Rb2MnCl2F4 in I4/mmm, #139 by r²SCAN+U → magnetization M 0.00 Bohr magnetons per atom
Mn(SO4)2 in C2/m by r²SCAN+U+rVV10 → magnetization M 0.00 Bohr magnetons per atom
ScFe2Si2 in Pbcm, #57 by DFT (r2SCAN) → magnetization M 0.00 Bohr magnetons per atom
KCrSn2Br8 in P-1, #2 by r²SCAN+U+rVV10 → magnetization M 0.25 Bohr magnetons per atom
Fe6RhIr5 in Cmmm by DFT (r2SCAN) → magnetization M 0.00 Bohr magnetons per atom
Gd2H2Br3Cl in P3m1, #156 by r²SCAN+rVV10 → magnetization M 0.00 Bohr magnetons per atom
VCr2 in Cmcm, #63 by DFT (r2SCAN) → magnetization M 0.00 Bohr magnetons per atom
Ti4Au2In5 in P2/m, #10 by DFT (r2SCAN) → magnetization M 0.00 Bohr magnetons per atom